trigonal ScHf2Zr2AlN2 (space group No. 156) by DFT (PBE) (remark: doubtful: it includes the strain energy of another functional's geometry) → alloy formation enthalpy from the P-6m2 parent compounds ScHf4AlN2 and ScZr4AlN2 -8.140 meV per atom